{"compound": "InPd2RhSc4", "space_group": "R-3m, rhombohedral", "system": "neutral Pd on the In site, 32-atom cell", "method": "HSE06 hybrid DFT", "electronic DOS in a window of about ±0.4 eV centered on the Fermi energy [states/eV per atom]": 0.462}
{"compound": "GaCu4Y5", "space_group": "P4/mmm, tetragonal", "method": "PET-MAD-S 1.6 (machine-learned potential)", "C44 [GPa]": 32.31, "VRH Poisson's ratio": 0.298, "longitudinal sound velocity v_l (polycrystalline) [km s⁻¹]": 4.277, "S-wave velocity of the polycrystalline material [km s⁻¹]": 2.294, "θ_D from elastic constants [K]": 275.8}